First-principles data

DFT (r2SCAN) predicts that InSbO4 [P21/c] has an E_form of -1.7 eV/atom.

DFT (r2SCAN) gives BaYZr3Os2SnS [P4/nmm] an E_form of -1.0 eV/atom.

DFT (r2SCAN) gives CeYN2 [R-3m] an E_form of -1.8 eV/atom.

DFT (r2SCAN) gives ThNiIrGa2 [P4/nmm] an E_form of -0.7 eV/atom.

DFT (r2SCAN) gives GdAl23Ge6O48 [Pm] an E_form of -3.0 eV/atom.

DFT (r2SCAN) predicts that HfReN3 [Cmcm] has an E_form of -0.8 eV/atom.

DFT (r2SCAN) gives Cu4Si [Cmcm] an E_form of 0.0 eV/atom.

r2SCAN+rVV10 gives In2GaAlN4 [R3m] an E_form of -0.6 eV/atom.

DFT (r2SCAN) gives Ni3AuGe4 [Pm] an E_form of -0.1 eV/atom.

DFT (r2SCAN) predicts that Ni6Cu3Ga2Si [P-3m1] has an E_form of -0.3 eV/atom.

DFT (r2SCAN) gives Sc7ZrN8 [Fm-3m] an E_form of -2.2 eV/atom.

DFT (r2SCAN) gives Ti17Ta3PtAu11C16 [Cm] an E_form of -0.8 eV/atom.